rev-vdW-DF2 on r2SCAN+rVV10 geometries gives one Al atom on defect-free freestanding single-layer 1H-MoTe2 (remark: not checked against measurements) a penetration barrier through the sheet from the most stable site of 1.84 eV. RPBE on r2SCAN+rVV10 geometries gives single Mo adatom on a free-standing pristine GaS monolayer (remark: not checked against measurements; the top is a crossing of two electronic states; the highest hop lies on one face, not in the crossing; assumes that the spin changes freely) a penetration barrier through the sheet from the most stable site of 2.45 eV.